Calculated properties

In2Ga2AsP2Sb (P2)
functional: SG4
energy of mixing from In2Ga2P3Sb and In2Ga2As3Sb in the Cmm2 structure: 2.635 meV/atom